Hg4SnGe3S4 (space group P3m1) / PET-OMAD-S (machine-learned potential) (remark: doubtful: it relaxed to a cell whose proportions differ from the given one's by over 8%) / elastic tensor component C$_{44}$: 10.62 GPa / Poisson's ratio (Voigt–Reuss–Hill average): 0.364 / isotropic aggregate V$_{P}$: 2.302 km s⁻¹ / v$_{t}$ (polycrystal): 1.064 km s⁻¹ / θ$_{D}$ from elastic constants: 126.2 K
AuCuCl6 (space group R-3) / PET-MAD-S 1.6 (machine-learned potential) / elastic tensor component C$_{44}$: 16.84 GPa / Poisson's ratio (Voigt–Reuss–Hill average): 0.277 / isotropic aggregate V$_{P}$: 3.296 km s⁻¹ / v$_{t}$ (polycrystal): 1.832 km s⁻¹ / θ$_{D}$ from elastic constants: 216.5 K
rhombohedral Hg$_{6}$CdSe$_{5}$Te$_{2}$ (space group #160) / DFT (PBEsol) / elastic tensor component C$_{44}$: 12.18 GPa / Poisson's ratio (Voigt–Reuss–Hill average): 0.366 / isotropic aggregate V$_{P}$: 2.946 km s⁻¹ / v$_{t}$ (polycrystal): 1.354 km s⁻¹ / θ$_{D}$ from elastic constants: 145.6 K
trigonal Al$_{2}$Au$_{2}$CaSr (space group #164) / SevenNet-0 (machine-learned potential) / elastic tensor component C$_{44}$: 15.88 GPa / Poisson's ratio (Voigt–Reuss–Hill average): 0.342 / isotropic aggregate V$_{P}$: 3.211 km s⁻¹ / v$_{t}$ (polycrystal): 1.575 km s⁻¹ / θ$_{D}$ from elastic constants: 181.9 K